Calculated properties

Compound  System  Theory  Remark  max. Br depth relative to the highest host atom (positive below, negative above) [Å]  max. target-atom recoil energy [eV]
clean (-111) surface of monoclinic HfO<sub>2</sub>  one impact of a neutral 25 eV Br atom, incident along the normal, aimed at a point 0.1 Å from the highest Hf atom, on a line that passes 1.69 Å from O at the top and 0.10 Å from Hf 0.9 Å below the top, slab at 0 K  RPBE molecular dynamics  not checked against measurements; one trajectory, not a mean  -0.63  16.61